Computed values

1. rhombohedral YOF (0001) covered by cubic ZrRu (110): r²SCAN+rVV10 with HSE06 band edges (remark: this method failed a lab check: a barrier's change between two metals on one substrate) n-type SBH 2.33 eV, p-type SBH 4.33 eV
2. W (110) (Im-3m)/trigonal HfS2 (0001) stack: r²SCAN+rVV10 shortest distance across the interface 2.42 Å, interface dipole (ID) -0.20 eV
3. cubic CdSe (110)/tetragonal ZnSnAs2 (110): HSE06 hybrid DFT (remark: not checked against measurements) valence band offset E_v(CdSe) − E_v(ZnSnAs2) -0.94 eV, conduction band offset E_c(CdSe) − E_c(ZnSnAs2) -0.21 eV
4. Re (0001)/ScPO4 (100): r²SCAN+rVV10 metal–substrate distance 2.12 Å